Calculated properties

PET-OMat-S (machine-learned potential) gives ordered Ge<sub>0.75</sub>Si<sub>0.25</sub> (P3m1) (biaxial ε<sub>∥</sub> = -0.75%, (0001) plane) an E(ε) − E(0) of 1.328 meV per atom and a ⟨σ<sub>∥</sub>⟩ (tension positive) of -1.247 GPa. rev-vdW-DF2 predicts that Cr<sub>2</sub>PBr<sub>2</sub>I (Pmm2) ((010)-layered antiferromagnetic order) has an average DOS within approximately ±0.2 eV of the Fermi level of 0.435 states/eV per atom, a spin polarization around the Fermi energy of -15.06 %, a maximum site-projected spin moment of 2.907 μB and a total energy with respect to the ferromagnetically initialized calculation of 92.14 meV per Cr atom.